Computed values

Crystal	System	Theory	Remark	Result
melt-quenched amorphous InGaZnO4 (quench rate 3 K/ps)	O atom (bonded to 3 In and 1 Zn; 2.58 Å from the defect) at an O vacancy with one H 4.4 Å away (charge +1; as H on metal; the missing O was bonded to 2 Ga and 1 Zn; the metals nearest to the vacant site are Ga at 1.8 Å, Ga at 2.0 Å, Zn at 2.7 Å, Zn at 2.9 Å and Zn at 3.2 Å)	r²SCAN	not checked against measurements; a learned potential made the glass; without the cell's charged background, about 0.2 eV higher per unit of positive charge; with the core hole its sign may differ	O 1s BE shift (initial state only) vs. mean O BE of the defect-free film -0.46 eV; O 1s BE shift (initial state only, same atom, defective minus pristine) -0.62 eV
amorphous indium-gallium oxide (2:1 In:Ga)	O atom (bonded to 3 In and 1 Ga; 3.63 Å from the defect) at interstitial H (charge -1; as a hydroxyl; nearest metals Ga at 2.4 Å, In at 2.7 Å, In at 2.8 Å, Ga at 2.8 Å and In at 3.0 Å)	r²SCAN	not checked against measurements; a learned potential made the glass; it may ionize in a larger cell; metals trap two of the electrons, and in HSE06 such forms are almost never as stable as charge +1; without the cell's charged background, about 0.2 eV higher per unit of positive charge; with the core hole its sign may differ	O 1s BE shift (initial state only) vs. mean O BE of the defect-free film 0.07 eV; O 1s BE shift (initial state only, same atom, defective minus pristine) -0.11 eV
amorphous indium-zinc oxide (2:1 In:Zn)	O atom (bonded to 3 In and 1 Zn; 3.41 Å from the defect) at an O vacancy holding two H (charge 0; as two H on metals; the missing O was bonded to 1 In and 2 Zn; nearest metals Zn at 2.0 Å, In at 2.1 Å, Zn at 2.3 Å, In at 3.4 Å and In at 3.4 Å)	r²SCAN	not checked against measurements; a learned potential made the glass; with the core hole its sign may differ	O 1s BE shift (initial state only) vs. mean O BE of the defect-free film 0.40 eV; O 1s BE shift (initial state only, same atom, defective minus pristine) 0.33 eV
amorphous In-Ga oxide (In:Ga = 3:1)	O atom (bonded to 4 In; to 3 In and 1 Ga without the defect; 3.54 Å from the defect) at interstitial H (charge -1; as a hydroxyl; nearest metals Ga at 2.3 Å, In at 2.4 Å, Ga at 2.6 Å, In at 2.6 Å and In at 3.4 Å)	r²SCAN	not checked against measurements; a learned potential made the glass; it may ionize in a larger cell; metals trap two of the electrons, and in HSE06 such forms are almost never as stable as charge +1; without the cell's charged background, about 0.2 eV higher per unit of positive charge; with the core hole its sign may differ	O 1s BE shift (initial state only) vs. mean O BE of the defect-free film -0.11 eV; O 1s BE shift (initial state only, same atom, defective minus pristine) -0.09 eV
amorphous multicomponent oxide with In, Ga and Zn cations in a mole ratio of 1:2:1	O atom (bonded to 1 In, 2 Ga and 1 Zn; to 1 In and 2 Ga without the defect; 3.97 Å from the defect) at an O vacancy holding two H (charge +2; as one H on metal and a hydroxyl; the missing O was bonded to 2 Ga and 1 Zn; nearest metals Ga at 1.7 Å, Zn at 2.1 Å, Ga at 2.9 Å, Ga at 3.1 Å and Zn at 3.3 Å)	r²SCAN	not checked against measurements; a learned potential made the glass; includes a lasting rearrangement of the glass; without the cell's charged background, about 0.2 eV higher per unit of positive charge; with the core hole its sign may differ	O 1s BE shift (initial state only) vs. mean O BE of the defect-free film 0.12 eV; O 1s BE shift (initial state only, same atom, defective minus pristine) 0.57 eV
amorphous gallium-zinc oxide (5:1 Ga:Zn)	O atom (bonded to 2 Ga and 1 Zn; 2.58 Å from the defect) at an O vacancy holding one H (charge +1; as H on metal; the missing O was bonded to 3 Ga; nearest metals Ga at 1.6 Å, Ga at 1.9 Å, Ga at 2.3 Å, Ga at 3.2 Å and Ga at 3.6 Å)	r²SCAN	not checked against measurements; a learned potential made the glass; includes a lasting rearrangement of the glass; without the cell's charged background, about 0.2 eV higher per unit of positive charge; with the core hole its sign may differ	O 1s BE shift (initial state only) vs. mean O BE of the defect-free film -0.58 eV; O 1s BE shift (initial state only, same atom, defective minus pristine) -0.34 eV
amorphous multicomponent oxide with In, Ga and Zn cations in a mole ratio of 3:1:2	O atom (bonded to 1 In, 1 Ga and 1 Zn; 2.86 Å from the defect) at an O vacancy (charge +2; the missing O was bonded to 1 In, 2 Ga and 1 Zn; nearest metals Zn at 2.2 Å, Ga at 2.3 Å, Ga at 2.4 Å, In at 2.5 Å and Zn at 3.4 Å)	r²SCAN	not checked against measurements; a learned potential made the glass; without the cell's charged background, about 0.2 eV higher per unit of positive charge; with the core hole its sign may differ	O 1s BE shift (initial state only) vs. mean O BE of the defect-free film 0.14 eV; O 1s BE shift (initial state only, same atom, defective minus pristine) 0.42 eV
amorphous multicomponent oxide with In, Ga and Zn cations in a mole ratio of 2:1:3	O atom (bonded to 3 In and 1 Ga; to 2 In and 1 Ga without the defect; 2.34 Å from the defect) at an O vacancy with two H 3.6 and 3.9 Å away (charge +2; as one H on metal and a hydroxyl; the missing O was bonded to 1 In and 3 Zn; the metals nearest to the vacant site are Zn at 1.7 Å, Zn at 2.2 Å, Zn at 2.2 Å, In at 2.5 Å and Zn at 3.0 Å)	r²SCAN	not checked against measurements; a learned potential made the glass; without the cell's charged background, about 0.2 eV higher per unit of positive charge; with the core hole its sign may differ	O 1s BE shift (initial state only) vs. mean O BE of the defect-free film -0.27 eV; O 1s BE shift (initial state only, same atom, defective minus pristine) 0.19 eV
amorphous multicomponent oxide with In, Ga and Zn cations in a mole ratio of 1:4:1	O atom (bonded to 1 In and 2 Ga; to 1 In and 3 Ga without the defect; 2.90 Å from the defect) at an O vacancy holding two H (charge 0; as two H on metals; the missing O was bonded to 1 In, 1 Ga and 1 Zn; nearest metals Ga at 1.7 Å, Zn at 2.1 Å, In at 2.3 Å, Ga at 3.3 Å and Ga at 3.7 Å)	r²SCAN	not checked against measurements; a learned potential made the glass; with the core hole its sign may differ	O 1s BE shift (initial state only) vs. mean O BE of the defect-free film 0.20 eV; O 1s BE shift (initial state only, same atom, defective minus pristine) 0.01 eV
amorphous multicomponent oxide with In, Ga and Zn cations in a mole ratio of 5:1:6	O atom (bonded to 2 In and 2 Zn; 2.86 Å from the defect) at an O vacancy holding two H (charge +2; as one H on metal and a hydroxyl; the missing O was bonded to 4 Zn; nearest metals Zn at 1.9 Å, Zn at 1.9 Å, Zn at 2.0 Å, Zn at 2.0 Å and Ga at 3.6 Å)	r²SCAN	not checked against measurements; a learned potential made the glass; without the cell's charged background, about 0.2 eV higher per unit of positive charge; with the core hole its sign may differ	O 1s BE shift (initial state only) vs. mean O BE of the defect-free film 0.45 eV; O 1s BE shift (initial state only, same atom, defective minus pristine) 0.18 eV
amorphous multicomponent oxide with In, Ga and Zn cations in a mole ratio of 2:3:1	O atom (bonded to 3 In and 1 Ga; 2.67 Å from the defect) at an O vacancy holding one H (charge +1; as H on metal; the missing O was bonded to 2 In and 2 Ga; nearest metals Ga at 1.9 Å, In at 2.3 Å, Ga at 2.5 Å, In at 2.8 Å and Ga at 3.6 Å)	r²SCAN	not checked against measurements; a learned potential made the glass; without the cell's charged background, about 0.2 eV higher per unit of positive charge; with the core hole its sign may differ	O 1s BE shift (initial state only) vs. mean O BE of the defect-free film 0.32 eV; O 1s BE shift (initial state only, same atom, defective minus pristine) 0.34 eV
amorphous multicomponent oxide with In, Ga and Zn cations in a mole ratio of 4:1:1	O atom (bonded to 2 In and 1 Zn; to 2 In, 1 Ga and 1 Zn without the defect; 3.16 Å from the defect) at interstitial H (charge +1; as a hydroxyl; nearest metals Ga at 2.7 Å, Ga at 2.7 Å, In at 2.8 Å, In at 2.8 Å and In at 3.0 Å)	r²SCAN	not checked against measurements; a learned potential made the glass; without the cell's charged background, about 0.2 eV higher per unit of positive charge; with the core hole its sign may differ	O 1s BE shift (initial state only) vs. mean O BE of the defect-free film -0.48 eV; O 1s BE shift (initial state only, same atom, defective minus pristine) -0.47 eV
amorphous In-Ga-Zn oxide (In:Ga:Zn = 3:1:1)	O atom (bonded to 2 In and 2 Zn; 2.90 Å from the defect) at an O vacancy (charge 0; the missing O was bonded to 2 In and 2 Zn; nearest metals Zn at 1.5 Å, In at 1.9 Å, In at 2.3 Å, Zn at 2.3 Å and Zn at 3.5 Å)	r²SCAN	not checked against measurements; a learned potential made the glass; it may ionize in a larger cell; with the core hole its sign may differ	O 1s BE shift (initial state only) vs. mean O BE of the defect-free film 0.37 eV; O 1s BE shift (initial state only, same atom, defective minus pristine) 0.13 eV
amorphous In-Ga-Zn oxide (In:Ga:Zn = 2:1:2)	O atom (bonded to 2 In, 1 Ga and 1 Zn; 3.23 Å from the defect) at an O vacancy with one H 3.2 Å away (charge -1; as H on metal; the missing O was bonded to 1 In, 1 Ga and 2 Zn; the metals nearest to the vacant site are Ga at 1.5 Å, In at 1.9 Å, Zn at 2.2 Å, In at 3.0 Å and In at 3.6 Å)	r²SCAN	not checked against measurements; a learned potential made the glass; metals trap two of the electrons, and in HSE06 such forms are almost never as stable as charge +1; without the cell's charged background, about 0.2 eV higher per unit of positive charge; with the core hole its sign may differ	O 1s BE shift (initial state only) vs. mean O BE of the defect-free film 0.06 eV; O 1s BE shift (initial state only, same atom, defective minus pristine) -0.32 eV
amorphous In-Ga-Zn oxide (In:Ga:Zn = 3:2:1)	O atom (bonded to 3 In and 1 Ga; 3.60 Å from the defect) at interstitial H (charge -1; as H on metal; nearest metals Ga at 1.6 Å, Ga at 2.9 Å, In at 3.0 Å, Zn at 3.5 Å and Ga at 3.5 Å)	r²SCAN	not checked against measurements; a learned potential made the glass; usually not the lowest form at this charge; without the cell's charged background, about 0.2 eV higher per unit of positive charge; with the core hole its sign may differ	O 1s BE shift (initial state only) vs. mean O BE of the defect-free film -0.26 eV; O 1s BE shift (initial state only, same atom, defective minus pristine) -0.32 eV
amorphous gallium-zinc oxide (1:1 Ga:Zn)	O atom (bonded to 3 Ga; 3.56 Å from the defect) at an O vacancy holding one H (charge -1; as H on metal; the missing O was bonded to 2 Ga and 1 Zn; nearest metals Zn at 1.7 Å, Ga at 1.7 Å, Ga at 2.1 Å, Zn at 3.4 Å and Ga at 3.5 Å)	r²SCAN	not checked against measurements; a learned potential made the glass; metals trap two of the electrons; without the cell's charged background, about 0.2 eV higher per unit of positive charge; with the core hole its sign may differ	O 1s BE shift (initial state only) vs. mean O BE of the defect-free film 0.26 eV; O 1s BE shift (initial state only, same atom, defective minus pristine) -0.13 eV
amorphous gallium-zinc oxide (1:2 Ga:Zn)	O atom (bonded to 1 Ga and 2 Zn; 3.43 Å from the defect) at interstitial H (charge -1; as H on metal; nearest metals Zn at 1.7 Å, Ga at 1.7 Å, Ga at 2.7 Å, Zn at 2.8 Å and Zn at 3.1 Å)	r²SCAN	not checked against measurements; a learned potential made the glass; usually not the lowest form at this charge; without the cell's charged background, about 0.2 eV higher per unit of positive charge; with the core hole its sign may differ	O 1s BE shift (initial state only) vs. mean O BE of the defect-free film -0.27 eV; O 1s BE shift (initial state only, same atom, defective minus pristine) -0.04 eV
amorphous indium-zinc oxide (1:5 In:Zn)	O atom (neighbours Zn at 1.91 Å (which has 4 O), In at 2.08 Å (6 O), In at 2.13 Å (6 O)), defect-free, quenched sample 5	r²SCAN	not checked against measurements; a learned potential made the glass	O 1s BE shift (initial state only) vs. mean O BE of the defect-free film -0.47 eV
amorphous gallium-zinc oxide (2:1 Ga:Zn)	O atom (bonded to 2 Ga and 1 Zn; 3.10 Å from the defect) (the higher in shift of 2 such) at interstitial H (charge +1; as a hydroxyl; nearest metals Zn at 2.4 Å, Ga at 2.4 Å, Ga at 2.6 Å, Zn at 2.6 Å and Ga at 2.8 Å)	r²SCAN	not checked against measurements; a learned potential made the glass; includes a lasting rearrangement of the glass; without the cell's charged background, about 0.2 eV higher per unit of positive charge; with the core hole its sign may differ	O 1s BE shift (initial state only) vs. mean O BE of the defect-free film 0.04 eV; O 1s BE shift (initial state only, same atom, defective minus pristine) -0.01 eV
amorphous indium-zinc oxide (1:3 In:Zn)	O atom (bonded to 4 Zn; 2.95 Å from the defect) at an O vacancy holding one H (charge -1; as H on metal; the missing O was bonded to 2 In and 2 Zn; nearest metals Zn at 1.9 Å, In at 1.9 Å, Zn at 2.1 Å, In at 2.4 Å and Zn at 2.7 Å)	r²SCAN	not checked against measurements; a learned potential made the glass; it may ionize in a larger cell; metals trap two of the electrons, and in HSE06 such forms are almost never as stable as charge +1; without the cell's charged background, about 0.2 eV higher per unit of positive charge; with the core hole its sign may differ	O 1s BE shift (initial state only) vs. mean O BE of the defect-free film -0.26 eV; O 1s BE shift (initial state only, same atom, defective minus pristine) -0.10 eV
amorphous multicomponent oxide with In, Ga and Zn cations in a mole ratio of 1:1:4	O atom (bonded to 1 In and 3 Zn; 3.11 Å from the defect) at an O vacancy (charge +2; the missing O was bonded to 1 In and 2 Zn; nearest metals Zn at 1.9 Å, Zn at 2.2 Å, Zn at 2.6 Å, In at 3.0 Å and In at 3.4 Å)	r²SCAN	not checked against measurements; a learned potential made the glass; without the cell's charged background, about 0.2 eV higher per unit of positive charge; with the core hole its sign may differ	O 1s BE shift (initial state only) vs. mean O BE of the defect-free film 0.18 eV; O 1s BE shift (initial state only, same atom, defective minus pristine) -0.07 eV
amorphous In-Ga-Zn oxide (In:Ga:Zn = 1:3:6)	O atom (bonded to 2 Ga and 1 Zn; 2.41 Å from the defect) at interstitial H (charge -1; as H on metal; nearest metals Zn at 1.7 Å, Ga at 1.9 Å, Zn at 2.1 Å, Ga at 2.4 Å and Zn at 2.9 Å)	r²SCAN	not checked against measurements; a learned potential made the glass; usually not the lowest form at this charge; without the cell's charged background, about 0.2 eV higher per unit of positive charge; with the core hole its sign may differ	O 1s BE shift (initial state only) vs. mean O BE of the defect-free film 0.05 eV; O 1s BE shift (initial state only, same atom, defective minus pristine) -0.33 eV
amorphous In-Ga oxide (In:Ga = 1:2)	O atom (bonded to 1 In and 2 Ga; 3.00 Å from the defect) at interstitial H (charge -1; as a hydroxyl; nearest metals Ga at 2.5 Å, In at 2.7 Å, Ga at 2.8 Å, Ga at 3.0 Å and In at 3.1 Å)	r²SCAN	not checked against measurements; a learned potential made the glass; metals trap two of the electrons, and in HSE06 such forms are almost never as stable as charge +1; without the cell's charged background, about 0.2 eV higher per unit of positive charge; with the core hole its sign may differ	O 1s BE shift (initial state only) vs. mean O BE of the defect-free film 0.16 eV; O 1s BE shift (initial state only, same atom, defective minus pristine) -0.06 eV
amorphous In-Ga-Zn oxide (In:Ga:Zn = 10:1:1)	O atom (bonded to 3 In; 2.82 Å from the defect) at an O vacancy (charge 0; the missing O was bonded to 4 In; nearest metals In at 1.5 Å, In at 1.9 Å, In at 2.4 Å, In at 2.6 Å and In at 3.7 Å)	r²SCAN	not checked against measurements; a learned potential made the glass; includes a lasting rearrangement of the glass; with the core hole its sign may differ	O 1s BE shift (initial state only) vs. mean O BE of the defect-free film -0.47 eV; O 1s BE shift (initial state only, same atom, defective minus pristine) 0.20 eV